Task: estimate the r²SCAN linear response result for MgVO2 in I41/amd.
Answer: magnon speed by linear response 53.9 km/s

Task: estimate the r²SCAN linear response result for CrSi2O5 in C2/m.
Answer: magnon speed by linear response 65.5 km/s

Q: What does r²SCAN linear response give for dimolybdenum trioxide in R-3c?
A: The magnon speed by linear response is 120.6 km/s.

Task: estimate the r²SCAN linear response result for SrLa2Cu3O7 in Pbam.
Answer: magnon speed by linear response 182.0 km/s